DFT results

G0W0@r²SCAN gives V2W3O14 in Pmmn a computed G0W0 band gap of 2.16 eV.

DFT-r2SCAN predicts that ScAg3Hg2 in P-62m, no. 189 has a magnetic moment of 0.00 Bohr magnetons per atom.

the study of a defect in HSE06 (with r²SCAN+rVV10's lattice and size correction) predicts that interstitial H in Al2WN4 in R-3 has an interstitial H donor level below the CBM (HSE06) of 0.78 eV, a defect acceptor charge transition level (CTL) relative to E_V from the HSE06 hybrid functional of 3.29 eV, a deepest defect transition level measured from the nearer of the VBM and CBM (HSE06) of 0.78 eV and an E_f(H_i⁺, E_F = E_VBM) from HSE06 referenced to H2(g) of -1.29 eV.

DFT-HSE06 predicts that Na7TlCl8 in P4/mmm has a computed band gap with SOC of 2.86 eV.

r²SCAN+U predicts that a (10-10) slab of K2Ni2Ti2O7 in P-31m, no. 162 has a surface formation energy of 0.60 J m-2.

In the lab, Ge4As2Te7 (trigonal, R-3m) shows a density of 6.3 g/cm³ (X-ray density). rev-vdW-DF2 gives Ge4As2Te7 in R3m, no. 160 a volumetric mass density of 6.16 g cm⁻³ and an E_hull (compound itself excluded from the hull) of 32 meV per atom.

DFT-HSE06 gives CsLi2NdAs2 in P-3m1, no. 164 (remark: 4f levels left out) a computed minimum direct energy gap of 1.38 eV and a computed band gap with SOC of 1.12 eV.

RPBE predicts that the (101) surface of MgCoSi in Pnma has a DFT-RPBE adsorption energy E_ad of molecularly adsorbed N2 of -0.45 eV.